Calculated properties

According to HISS, the C_{i} defect in beta-Ga2O3 (net spin 0 μB at charge +2 and 1 μB at charge +1) (remark: one charge is never the lowest (negative U); this method missed its lab check) has a (2+/+) level relative to the valence band maximum of 4.40 eV and a (2+/+) level's depth below the conduction band minimum of 0.99 eV. According to r2SCAN ΔSCF on r2SCAN+rVV10 geometries, a C atom (in C12H34N4Zr; bonded to 2 H, N and C; one of 4 alike) of reacted Zr(NEtMe)4 (turned into C12H34N4Zr (with H2 from the slab, on O)) on α-cristobalite SiO2(101) with 4.9 single silanols per nm² (coverage 0.61 per nm²) (remark: its lab check passed, but had no case like this; other products may be lower) has a C 1s core-level binding energy (CLBE, from the surface's pre-adsorption vacuum level, aligned to one measured peak) of 291.74 eV. At the r2SCAN+rVV10 level, the reaction SiHCl(g) → SiHCl* (addition to dangling bonds; the Si atom bridges the two sites) at two neighbouring top atoms (bare Si and bare Si) on 4H-SiC(0001) with all other sites capped by H (0.98 nm² cell) (remark: this method missed its lab check on barriers; a spin crossing wasn't calculated; no saddle was found) shows an activation energy from the start of the reaction path of 0.00 eV. According to GGA-PBEsol, the Pd adatom on the Fe2P-type Pd2Si(0001) surface with mixed Pd/Si termination (ideal cut, lowest-energy termination) (remark: not checked against measurements; the crystal distorts easily, so it may depend on the cell) has an effective formation energy E_f,eff at T = 300 °C, referenced to the stoichiometric bulk of 0.67 eV. At the PBEsol on r2SCAN+rVV10 geometries level, a freestanding (111)-oriented cubic Fm-3m ZrO2 thin film with a thickness of 5 cation layers (bare, held to its symmetry) (remark: not checked against measurements; keeps its phase only while its symmetry is held) shows a surface energy per unit area (mean of both faces) of 1.0 J/m², an E_rel (reference: bulk monoclinic P21/c) of 428.0 meV per cation and a magnitude of the vacuum-level step across the film of 0.00 eV. At the rev-vdW-DF2 on r2SCAN+rVV10 geometries level, one HF molecule in amorphous SiBCN (hydrogen content 8 at.%, cell composition Si28B24N54C8H10) (remark: not checked against measurements; the glass is a bond-switching model; for the intact gas, which may also react with the glass) shows an insertion energy at the most favorable site (from the gas phase, negative when bound, median across 5 cells) of -0.72 eV. At the r2SCAN meta-GGA level, interstitial O2 in amorphous In-Zn-O (In:Zn = 1:1) (mean over sites beside voids) (remark: a learned potential made the glass; not checked against measurements, and a related check on crystals missed; the sites that gave a value needn't be typical) shows an effective correlation energy U_eff of 0.24 eV. At the rev-vdW-DF2 level, the (100) face of Mo3Al (space group Pm-3n) (outer planes as cut: AlMo2/Mo/AlMo2/Mo at depths of 0.0/1.2/2.5/3.7 Å) (remark: not checked against measurements) shows a surface energy per unit area (at mid-range chemical potentials) of 2.9 J/m², a surface energy per unit area (Al-poor limit) of 2.9 J/m² and a surface energy per unit area (Al-rich limit) of 2.8 J/m².